Calculated properties

We ran PBE0-D3(BJ)/SMD//B3LYP-D4 on the cleavage of the W–O bond by H2SO4 in water for the WO2(OH)-OWO2OH cluster model of WO3 (with 3 extra waters treated explicitly, 1 mol L⁻¹ preassembled etchant, metal first coordinates the incoming group) (remark: this method missed its lab check; includes the metal's uptake of water; the metal may hold too few waters; forms with a further bridge, which can be much lower, were left out) and found that its Gibbs energy of the product complex relative to the separated reactants (25 °C) is 5.6 kJ/mol.

We ran ωB97M-V/C-PCM//B3LYP-D4 on Si–Si hydrolysis of Si(SiH3)2F-SiH3 (silicon cluster model, aqueous, H3PO4-assisted) (with 3 extra explicit water molecules and 1 M etchant, via an associative route) (remark: this method missed its lab check) and found that its Gibbs energy of the product complex relative to the separated reactants (25 °C) is -65.2 kJ/mol.

We ran PBE0-D3(BJ)/SMD//B3LYP-D4 on Si–N bond cleavage in Si(NH2)3-NH2 (silicon nitride cluster model) via acid hydrolysis with aqueous H3O⁺ (with 4 extra explicit water molecules and 1 M etchant, via an associative route) (remark: this method missed its lab check) and found that its Gibbs energy of the product complex relative to the separated reactants (25 °C) is -135.4 kJ/mol.

When the cleavage of the In-O bond in In(OH)2(H2O)-OSi(OH)3 (a model cluster for In silicate) by aqueous HF (with 3 extra explicit water molecules and 1 M etchant, route where the new group first attaches to the metal) is calculated with r2SCAN-D4/SMD//B3LYP-D4 (remark: this method missed its lab check; includes the metal's uptake of water; the metal may hold too few waters; forms with a further bridge, which can be much lower, were left out), the Gibbs energy of the product complex relative to the separated reactants (25 °C) is -57.8 kJ/mol.

We ran r2SCAN-D4/SMD//B3LYP-D4 on the cleavage of the Sn–O bond by aqueous HF2⁻ in the Sn(OH)2F-OSn(OH)3 cluster model of SnO2 (with 3 extra explicit water molecules and 1 M etchant, route where the new group first attaches to the metal) (remark: this method missed its lab check; includes the metal's uptake of water; the metal may hold too few waters; forms with a further bridge, which can be much lower, were left out) and found that its Gibbs energy of the product complex relative to the separated reactants (25 °C) is -168.5 kJ/mol.

When NH3-facilitated water attack on cluster-modeled SiGe (SiH2(OH)-GeH3) with Si-Ge bond rupture in an aqueous medium (with 3 extra explicit water molecules and 1 M etchant, via an associative route) is calculated with r2SCAN-D4/SMD//B3LYP-D4 (remark: this method missed its lab check), the Gibbs energy of the product complex relative to the separated reactants (25 °C) is -67.5 kJ/mol.

When the aqueous oxidation of the Si-Si bond of SiH2(NH2)-SiH3 (a cluster model of silicon-rich nitride) by HO2⁻ (3 further explicit waters, etchant at 1 mol/L, multistep oxidation) is calculated with ωB97M-V/C-PCM//B3LYP-D4 (remark: this method missed its lab check), the Gibbs energy of the product complex relative to the separated reactants (25 °C) is -536.1 kJ/mol.

When Zr–O bond cleavage in Zr(OH)3-OZr(OH)3 (ZrO2 cluster model) by HF2⁻ and NH4⁺ in aqueous solution (with 3 extra waters treated explicitly, 1 mol L⁻¹ preassembled etchant, metal first coordinates the incoming group) is calculated with ωB97M-V/C-PCM//B3LYP-D4 (remark: this method missed its lab check; includes the metal's uptake of water; the metal may hold too few waters; forms with a further bridge, which can be much lower, were left out), the Gibbs energy of the product complex relative to the separated reactants (25 °C) is -185.2 kJ/mol.

When the aqueous cleavage of the Si-N bond of Si(OSiH3)3-NHSiH3 (a cluster model of silicon oxynitride) by H2F3⁻ (3 further explicit waters, etchant at 1 mol/L, associative path) is calculated with ωB97M-V/C-PCM//B3LYP-D4 (remark: this method missed its lab check), the Gibbs energy of the product complex relative to the separated reactants (25 °C) is -7.6 kJ/mol.

We ran ωB97M-V/SMD//B3LYP-D4 on Ga-P bond breaking by acid hydrolysis (H3O⁺, aqueous) in the Ga(OH)2(H2O)-PH2 cluster model of GaP (+1 explicit H2O, [etchant] = 1 M, hydrolytic route) (remark: this method missed its lab check; includes the metal's uptake of water; the metal may hold too few waters; with so few waters the separated reactants lie too high, so the etchant seems too reactive) and found that its Gibbs energy of the product complex relative to the separated reactants (25 °C) is -19.9 kJ/mol.

We ran ωB97M-V/C-PCM//B3LYP-D4 on the cleavage of the Si–O bond by H3PO4 in water for the Si(OH)3-OSi(OH)3 cluster model of SiO2 (A-type (associative) path, +1 explicit H2O, 1 M etchant) (remark: this method missed its lab check) and found that its Gibbs energy of the product complex relative to the separated reactants (25 °C) is 18.3 kJ/mol.

We ran DLPNO-CCSD(T)/CBS//B3LYP-D4 plus ωB97M-V/SMD solvation on the cleavage of the Si–Ge bond by HF in water for the SiH2(GeH3)-GeH3 cluster model of SiGe (A-type (associative) path, +1 explicit H2O, 1 M etchant) (remark: this method missed its lab check; a structure keeps a stray imaginary mode) and found that its Gibbs energy of the product complex relative to the separated reactants (25 °C) is -40.1 kJ/mol.